{"compound": "the Σ73 (830)[001] symmetric tilt grain boundary in fcc Rh", "method": "DFT-PBEsol", "remark": "the same calculation in r2SCAN missed its lab check", "interfacial energy of the grain boundary [J/m²]": 1.784}
{"compound": "wurtzite gallium nitride", "system": "Ir-for-Ga substitution (IrGa), net spin moment: 2 μB for charge 0, 3 μB for charge -1", "method": "HISS", "remark": "such values missed their lab check", "photon energy of vertical emission on electron capture at charge 0, if radiative [eV]": 0.51, "vertical optical transition energy for electron ionization at q = -1 [eV]": 1.96, "vertical PL energy, valence band hole captured by the defect at q = -1 [eV]": 2.10, "E_abs for hole photoemission to the valence band from q = 0 (vertical) [eV]": 3.55}
{"compound": "slab model of the orthorhombic Pca21 ZrO₂ (011) surface (free-standing, 8 cation layers)", "system": "polar axis: c, adsorbed H₂O: 1 per face, cell area: 38 Å²", "method": "r2SCAN+rVV10", "remark": "not checked against measurements; it may have no barrier to the lower form; sensitive to the arrangement of H; only metastable; the k-mesh can miss a band edge", "IP of the P+ surface [eV]": 5.37, "VBM depth below the vacuum level of the negative polar face [eV]": 7.29, "electron affinity of the positive polar surface [eV]": 2.15, "E_vac − E_CBM at the negative polar face [eV]": 4.07, "theoretical energy gap (counting any surface states) [eV]": 3.2}
{"compound": "α-quartz silica", "system": "C–As complex (CSi–AsSi), charge +1, atom: O with 1 As at 1.62 Å, 1.6 Å from the defect", "method": "HSE06 ΔSCF on r2SCAN geometries", "remark": "such values missed their lab check", "ΔE_B(O 1s) relative to the perfect crystal [eV]": -0.62}
{"compound": "LiAl", "space_group": "Fd-3m", "system": "Li-Al divacancy", "method": "r2SCAN + transition-state theory with r2SCAN vibrations", "remark": "this method missed its lab check on diffusion in compounds; its lowest form is 2 × Li vacancy plus Li on Al's site; a lower path may exist", "log10 D_d (D_d in cm²/s, diffusivity of the defect itself, T = 300 °C)": -14.3}
{"compound": "elementary step *SiHCl → *SiH + *Cl on tetragonal-phase MoSi₂(110) with mixed Mo/Si termination", "method": "harmonic transition-state theory on RPBE//rev-vdW-DF2", "log10(k_1/s⁻¹), forward step, T = 200 °C": 9.9, "log10(k_1/s⁻¹), forward step, T = 300 °C": 10.4, "log10(k_1/s⁻¹), forward step, T = 400 °C": 10.8, "log10 of the backward rate constant in site⁻¹ s⁻¹ at 300 °C and unit coverages": 8.5}
{"compound": "perovskite CaTiO₃ with 6 Ti replaced by Hf in a supercell of 8 formula units", "system": "single stress-free SQS, space group P1, pseudocubic axes a ≤ b ≤ c, single-domain response at 0 K and constant strain", "method": "r2SCAN+rVV10 with PBEsol's Born charges and ε∞", "remark": "not checked against measurements; the cell is polar, so this may be a frozen ferroelectric's response; r2SCAN+rVV10 overestimates undoped CaTiO3's permittivity", "dielectric constant along a between fields of ±1 MV/cm": 46.7, "polarization change ΔP along a under an applied field of 1 MV/cm [μC/cm²]": 4.05, "stored energy density at 1 MV/cm along a [J/cm³]": 2.01}
{"compound": "reaction 2 TaBr5(g) + 11 Al(CH3)3(g) → Ta2Al(s) + 10 Al(CH3)2Br(g) + 13 CH3(g)", "method": "ωB97M(2) with measured sublimation enthalpies and rev-vdW-DF2's formation energy of the solid", "remark": "the same calculation in ωB97M-V missed its lab check", "ΔH_r at 298 K [eV]": 17.39}
{"compound": "wurtzite Al0.75Sc0.25N with Ga on 25% of the cation sites", "system": "stress-free, one quasi-random Al24Sc12Ga12N48 cell", "method": "DFT-PBEsol", "open-circuit longitudinal sound velocity along the c axis [km s⁻¹]": 8.28}
{"compound": "pyridine on clean Ru(0001)", "system": "associative (non-dissociative) adsorption at 0.99 nm⁻²", "method": "r2SCAN+rVV10", "surface deformation energy [eV]": 0.18, "adsorbate deformation energy [eV]": 0.92, "interaction energy of the strained adsorbate and surface in the distortion/interaction analysis [eV]": -3.89, "adsorption energy contribution from nonlocal vdW correlation [eV]": -0.72}
{"compound": "non-crystalline In–Ga–Zn oxide with [In]:[Ga]:[Zn] = 2:3:1", "system": "O atom (neighbours Ga at 1.84 Å (which has 3 O), Ga at 1.89 Å (4 O), Ga at 2.04 Å (6 O); 2.95 Å from the defect) at an O vacancy holding one H (charge +1; as H on metal; the missing O was bonded to 1 In and 2 Ga; nearest metals Ga at 1.7 Å, In at 2.0 Å, Ga at 2.8 Å, Ga at 2.9 Å and Ga at 3.3 Å)", "method": "r2SCAN ΔSCF", "remark": "not checked against measurements; a learned potential made the glass; without the cell's charged background, about 0.2 eV higher per unit of positive charge", "ΔE_B(O 1s) with respect to the pristine-film O average [eV]": 0.06}
{"compound": "Re", "space_group": "P63/mmc", "system": "Re migration by the vacancy mechanism, self-diffusion", "method": "optB86b-vdW on r2SCAN geometries", "activation energy of diffusion with equilibrium vacancies [eV]": 5.05}